DFT results

We ran PBEsol on ScYO4 (Cm, no. 8) and found that its Voigt–Reuss–Hill shear modulus is 73.27 GPa, its isotropic Young's modulus in the Voigt–Reuss–Hill (VRH) scheme is 192.3 GPa and its Poisson's ratio (Hill) is 0.312. We ran PBEsol on Zn2Sn2GeO8 (C2/m) and found that its average volume per atom is 13.1 Å3/atom. We ran r2SCAN+rVV10 on Cu4Ni4Ca3 (I-42m, no. 121) and found that its D(E) averaged from about 0.4 eV below to about 0.4 eV above E_F is 0.638 states/eV per atom. When a substitutional Ge impurity at the Al site in AlLiSi2O6 (C222, no. 21) (substituted fraction x = 1/4) is calculated with MS1 (remark: doubtful: it includes the strain energy of another functional's geometry), the ΔE_sub is 6.31 eV. We ran r2SCAN on a neutral Ta vacancy in TaMnPt2 (P4/mmm) (32-atom cell) and found that its average outward movement of the atoms coordinating the defect site is -0.029 Å and its max. displacement of host atoms is 0.087 Å. We ran PBEsol on a (101) film of Ra2TeH2 (about 8 Å thick (on the ordered crystal's own axes), with F for the outermost H) and found that its E_vac − E_CBM is 0.88 eV. When Fe2Cs4O5 (C2/c, no. 15) is calculated with LDA+U (remark: not the ground state), the max. atomic spin moment m_s is 4.059 Bohr magnetons. We ran r2SCAN on a neutral O-site vacancy (next to 1 Mg, 2 Rh and 1 Zn) in Zn2Rh3MgO8 (R-3m, no. 166) (cell size N_atoms = 28) and found that its D(E) averaged from about 0.4 eV below to about 0.4 eV above E_F is 0.475 states/eV per atom. We ran LDA+U on a TiErGe(001) slab (P4/nmm, no. 129) (t_film = 7.6 Å) and found that its surface energy σ is 0.64 J/m². When a substitutional Se impurity at the Cl site (site 5 of 6) in MnAgLi2Cl6 (P1, no. 1) (16.7% Se-doped) is calculated with PBEsol, the cell spin magnetic moment is 3 Bohr magnetons and the max. atomic spin moment m_s is 2.899 Bohr magnetons. We ran r2SCAN on Ca6SeTe5 (C2/m) and found that its heat of formation is -1.98 eV atom⁻¹. We ran r2SCAN on Ag substituting for Zn in TiAuZnGa (Pmmm) (1 in 8) and found that its D(E) averaged from about 0.4 eV below to about 0.4 eV above E_F is 0.587 states/eV per atom.